Compound & Space group & Method & Remark & Result \\
\hline
Sb2SiTe4 & R-3m & HSE06 with spin-orbit coupling & - & offset of the lowest direct bandgap above the fundamental bandgap (HSE06 hybrid functional with spin–orbit interaction) 0.00 eV; spin–orbit lowering of the HSE06 gap Eg 0.30 eV \\
Cu3VO6 & Cmc21 & r2SCAN+U+rVV10 & - & net spin moment 0.00 Bohr magnetons per atom \\
AgZnInTe3 & I-42d & DFT-HSE06 & - & net spin moment 0.00 Bohr magnetons per atom \\
LuTaGe & P4/nmm & DFT-r2SCAN & - & calculated band gap Eg 0.00 eV \\
C2N2Se & Cmce & r2SCAN+rVV10 & - & formation energy from the elements 0.71 eV per atom \\
Ag32Sn7ReSe32 & Cm & DFT-HSE06 & - & calculated band gap Eg 0.00 eV \\
(0001)-oriented Y5Ir3 surface & P63/mcm & DFT-r2SCAN & on (0001), with the saddle 1.16 eV below the gas & DFT-r2SCAN reaction barrier for N2 dissociation starting from the free molecule and clean surface 0.00 eV \\
RaGaAlSe4 & P4/nbm & r2SCAN+rVV10 & - & cell volume per atom 29.9 A^3/atom \\
PbY4Te3 & I4/mmm & r2SCAN+rVV10 & - & calculated band gap Eg 0.00 eV \\
La17YSc6O36 & P1 & DFT-HSE06 & - & theoretical density 5.61 g cm⁻³; decomposition energy (negative if stable) 35 meV/atom \\
(110)-oriented PdTl2 surface & I4/mcm & RPBE & relaxed again to a volume 9% larger than its try's & DFT-RPBE adsorption energy E_ads of C 4.179 eV; ΔE_ads(CH3) at the RPBE level 1.53 eV; relative adsorption energy Ead(C) − Ead(CH3) at the RPBE level 2.65 eV \\
ScTiO & P3m1 & DFT-r2SCAN & - & formation energy from the elements -1.98 eV per atom \\